According to TASK, an In dangling bond (backed by two P and one O) near the interface of Al2O3 on In-terminated InP(001) (0.4 Å into the InP from interface 1, the upper cation-terminated (001) face of InP against Al2O3) (remark: one site in one model; shallow levels aren't counted; includes a wider rearrangement of the stack) has an energetically favoured charge state with EF at the top of the InP valence band of 1 e and an equilibrium charge state with EF at the conduction band edge of InP of -1 e.
At the TASK level, interstitial H near the interface of HfO2 on In-terminated InP(001) (0.1 Å into the amorphous HfO2 from interface 2, the lower cation-terminated (001) face of InP against HfO2, bonded to 1 O at charge +1, bonded to 1 O at charge -1) (remark: one site in one model; shallow levels aren't counted; includes a wider rearrangement of the stack; the H stays a proton, with its electrons on the stack's own atoms) shows an energetically favoured charge state with EF at the top of the InP valence band of 1 e and an equilibrium charge state with EF at the conduction band edge of InP of -1 e.